Formula; Space group; System; Theory; Remark; Result
oxygen interstitial near the heterointerface of an amorphous HfO2 film on amorphous Al2O3; -; 1.9 Å into the amorphous Al2O3 from interface 1, bonded to 1 Al + 2 Hf at charge +2, bonded to 2 Al + 1 Hf at charge -2, Fermi level at the VBM of amorphous HfO2, against O2 molecules; DFT-r2SCAN; "one site in one model; the defect moves or rebonds away from this site; its depth differs with its charge; not checked against measurements"; ΔHf (q = -1) 2.32 eV
adsorbed SiH3SiH2SiH2 on dmap-precovered (1.9 nm⁻²) Ni/Si-terminated NiSi(111); -; 1.54 nm² cell, dmap: 1-dimethylamino-2-propoxide; rev-vdW-DF2; "this method missed its lab check on clean surfaces; the layer has a lower arrangement that the search missed"; formation energy relative to SiH4(g) and H2(g) -1.02 eV
CH3CCHC adsorbed on Al-terminated Ni2Al3(10-11); -; -; optB88-vdW//rev-vdW-DF2; the same calculation in rev-vdW-DF2 missed its lab check; formation energy relative to CH4(g) and H2(g) 3.45 eV
interstitial H close to the interface of Al2O3 on the As-terminated (001) surface of GaAs; -; 7.3 Å into the GaAs from interface 2, the lower As-terminated (001) face of GaAs against Al2O3, bonded to 1 As + 1 Ga at charge +1, bonded to 1 Ga at charge -1, Fermi level at the VBM of GaAs, against H2 molecules; HISS; "one site in one model; not checked against measurements"; "ΔHf (q = +1) 0.58 eV; ΔHf (q = 0) 1.91 eV"
interstitial H near the interface of amorphous HfO2 on amorphous SiO2; -; 4.0 Å into the amorphous HfO2 from interface 1, bonded to 1 O at charge +2, bonded to 3 Hf at charge -1, Fermi level at the VBM of amorphous HfO2, against H2 molecules; HISS; "one site in one model; not checked against measurements"; ΔHf (q = +1) -3.77 eV
Hf(CH3O)(MeCp)2N adsorbed on Hf/N-terminated HfN(100); -; -; optB88-vdW//rev-vdW-DF2; the same calculation in rev-vdW-DF2 missed its lab check; formation energy (reference states: Hf(s), CH4(g), H2O(g), NH3(g), H2(g)) 7.19 eV
orthorhombic ZrSi2; #63; neutral Va_Zr, Δμi ≤ 0 and vacancy E_f ≥ 0 as the only bounds on the rich limits, no limits from other compounds; PBEsol on r2SCAN geometries; not checked against measurements; "formation energy under Zr-rich conditions 3.58 eV; formation energy under Si-rich conditions 1.30 eV"
atomic H on the (110) facet of RuSi in the CsCl structure, Ru/Si-terminated, precovered with 7.2 Cl per square nanometre; -; 0.97 nm² of surface per periodic cell; RPBE//rev-vdW-DF2; the same calculation in rev-vdW-DF2 missed its lab check on clean surfaces; "formation energy referenced to gas-phase H2 0.14 eV; shift in adsorption energy vs. the clean surface (positive if weaker) 0.24 eV"
Ir(cyclo[CH2CH2CHCHCH2CHCHCH])(MeCp) adsorbed on Ir(100); -; -; rev-vdW-DF2; "this method missed its lab check; an adsorbate's ring lies on the surface, and has nearly left its metal; close to its periodic image, so may depend on the cell's size"; formation energy (reference species: Ir(s), CH4(g), H2(g)) 10.35 eV
Ir(CO) adsorbed on Al/Ir-terminated IrAl(110) precovered with 6.8 Al(CH3) per nm²; -; 1.02 nm² cell; optB88-vdW//rev-vdW-DF2; the same calculation in rev-vdW-DF2 missed its lab check on clean surfaces; "formation energy ΔEf with respect to solid iridium and gaseous CH4, H2O and H2 -0.38 eV; shift in adsorption energy vs. the clean surface (positive if weaker) -2.27 eV"
SiH2CH3 adsorbed on Si-terminated NbSi2(10-12) precovered with 3.9 N(CH3)2 per nm²; -; 1.53 nm² cell; RPBE//rev-vdW-DF2; "the same calculation in rev-vdW-DF2 missed its lab check on clean surfaces; the surface itself rearranges"; "E_form (ref. CH4(g), SiH4(g), H2(g)) 0.87 eV; shift in adsorption energy vs. the clean surface (positive if weaker) 0.94 eV"
CH3C(CH)CH adsorbed on Al/Cu-terminated θ-CuAl2 (101) slab; -; -; optB88-vdW//rev-vdW-DF2; "the same calculation in rev-vdW-DF2 missed its lab check; the surface itself rearranges"; formation energy relative to CH4(g) and H2(g) 3.95 eV